| Crystal | Space group | Case | Functional | Remark | Substitution energy E<sub>sub</sub> [eV] |
|---|---|---|---|---|---|
| GaPd<sub>6</sub>Zr | P4/mmm | Ag<sub>Pd</sub> center (next to 2 Ga, 8 Pd and 2 Zr), 1/24 substitution | PET-MAD-S 1.6 (machine-learned potential) | - | 0.8 |
| CuIn<sub>4</sub>Mg | I4/mcm | Ag<sub>Mg</sub> center, 1/4 substitution | DFT (r2SCAN) | - | 0.1 |
| Ge<sub>3</sub>Si<sub>2</sub>Sn | P2<sub>1</sub> | Al<sub>Sn</sub> center, 1/4 substitution | SevenNet-l3i5 (machine-learned potential) | - | -0.1 |
| SiZr<sub>2</sub> | I4/mcm | La<sub>Zr</sub> center, 1/16 substitution | r²SCAN+SOC | doubtful: it includes the strain energy of another functional's geometry | 1.8 |
| cryolite-type F<sub>6</sub>Na<sub>3</sub>Sc | - | H<sub>F</sub> center (site 1 of 3), 1/24 substitution | SevenNet-0 (machine-learned potential) | - | 5.1 |
| Ga<sub>2</sub>Te<sub>5</sub> | I4/m | W<sub>Te</sub> center (4-fold site), 1/20 substitution | MACE-MPA-0 (machine-learned potential) | - | 3.1 |
| fcc Ti | - | Ta<sub>Ti</sub> center, 1/27 substitution | MS2 | doubtful: it includes the strain energy of another functional's geometry | 0.2 |
| BC8 Si | - | W<sub>Si</sub> center, 1/64 substitution | SCAN+rVV10 | doubtful: it includes the strain energy of another functional's geometry | 2.9 |
| Fe<sub>4</sub>P<sub>2</sub>Sc | P4<sub>2</sub>/mnm | Ru<sub>Fe</sub> center, 1/16 substitution | DFT (PBEsol) | - | 0.4 |
| SSe<sub>3</sub>Zn<sub>4</sub> | P-4m2 | Cd<sub>Zn</sub> center (next to 4 Se), 1/16 substitution | PET-OMat-S (machine-learned potential) | - | 0.3 |
| Al<sub>5</sub>As<sub>5</sub>InSb | Pm | Se<sub>As</sub> center (site 2 of 5), 1/20 substitution | DFT (LDA) | doubtful: it includes the strain energy of another functional's geometry | 0.3 |
| rock-salt CNb | - | Bi<sub>Nb</sub> center, 1/16 substitution | DFT (PBEsol) | - | 7.3 |
| CdGaNO | Pca2<sub>1</sub> | In<sub>Ga</sub> center, 1/8 substitution | OFR2 | doubtful: it includes the strain energy of another functional's geometry | 1.3 |
| Al<sub>2</sub>Pd | Fm-3m | Ru<sub>Al</sub> center, 1/32 substitution | DFT (r2SCAN) | doubtful | 2.3 |
| Rh2O3(II)-type Fe<sub>2</sub>O<sub>3</sub> | - | Si<sub>O</sub> center (site 1 of 2), 1/24 substitution | hybrid DFT (HSE06) | doubtful: it includes the strain energy of another functional's geometry | 1.1 |
| Sb<sub>8</sub>Se<sub>3</sub> | C2/m | S<sub>Se</sub> center (3-fold site), 1/9 substitution | MS-PBEl | doubtful: it includes the strain energy of another functional's geometry | 0.2 |
| AgAl<sub>6</sub>Sr | P4/mmm | Cu<sub>Ag</sub> center, 1/4 substitution | DFT (r2SCAN) | - | -0.5 |
| FeSi-type AlPd | - | As<sub>Al</sub> center, 1/16 substitution | DFT (r2SCAN) | doubtful | 1.3 |
| NiB | Cmcm | Br substituting for B, 1 in 12 | hybrid DFT (HSE06) | - | 6.9 |
| HfCu2Si2 | I4/mmm | Pb substituting for Si, 1 in 10 | DFT (LDA) | doubtful: it includes the strain energy of another functional's geometry | 2.8 |
| AgAl<sub>9</sub>CuTi | P4mm | Ga<sub>Al</sub> center (next to 8 Al, 2 Cu and 2 Ti), 1/36 substitution | PET-OMAD-S (machine-learned potential) | - | 0.0 |
| Mg2Si | Fm-3m | Ga substituting for Mg, 1 in 16 | DFT (r2SCAN) | doubtful | 0.9 |
| IrSiTa | F-43m | Ru<sub>Ir</sub> center, 1/16 substitution | hybrid DFT (HSE06) | doubtful: it includes the strain energy of another functional's geometry | 1.8 |
| Nb<sub>5</sub>Te | C2/m | Se<sub>Te</sub> center, 1/4 substitution | PET-MAD-S 1.6 (machine-learned potential) | - | -0.3 |
| low-temperature orthorhombic CuLa<sub>2</sub>O<sub>4</sub> | - | Bi<sub>Cu</sub> center, 1/4 substitution | r²SCAN+SOC | doubtful: it includes the strain energy of another functional's geometry | 2.7 |
| Hg<sub>3</sub>Se<sub>2</sub>Te | Pmm2 | As<sub>Te</sub> center, 1/4 substitution | r²SCAN+SOC | doubtful: it includes the strain energy of another functional's geometry | 0.9 |
| CoGaMn<sub>2</sub> | F-43m | Ti<sub>Co</sub> center, 1/8 substitution | r²SCAN+rVV10 | doubtful | 0.2 |
| BiCaCu | P6<sub>3</sub>mc | Te<sub>Bi</sub> center, 1/8 substitution | DFT (r2SCAN) | doubtful: it relaxed to a cell whose proportions differ from the given one's by over 8% | -0.3 |
| PdSe<sub>2</sub> | Pbca | Ir<sub>Pd</sub> center, 1/8 substitution | hybrid DFT (HSE06) | doubtful: it includes the strain energy of another functional's geometry | -0.7 |
| As<sub>2</sub>Ga<sub>2</sub>In<sub>5</sub>P<sub>5</sub> | Cm | Ge<sub>Ga</sub> center (next to 4 P), 1/6 substitution | PET-MAD-S 1.6+D3(BJ) (machine-learned potential) | - | 1.2 |
| Mo<sub>3</sub>S<sub>5</sub>Se<sub>3</sub>Ti | P3m1 | P<sub>Se</sub> center (site 3 of 3), 1/9 substitution | MS-B86bl | doubtful: it includes the strain energy of another functional's geometry | 1.4 |
| Zn5S2Te3 | I-4m2 | Hg substituting for Zn (next to 4 S), 1 in 15 | DFT (r2SCAN) | - | 1.3 |